formula & space group & system & functional & result \\
\hline
ordered ZnBe2Se0.5S2.5 & Cm & carriers: electrons & DFT-HSE06 & HSE06 electron effective mass along the lightest direction 0.38 m_0; m_e* (HSE06, heaviest direction) 0.39 m_0; assured m*_DOS,e (HSE06) 0.45 m_0; electron complexity factor (HSE06) 3.2; assured N_v*K* for electrons (HSE06) 1.2; HSE06 minimum direct CB1–CB2 splitting near the CBM 1.18 eV \\
Y4AlO6(AsO4) & Cc & (11-1) face & DFT-r2SCAN & surface formation energy 1.23 J m-2 \\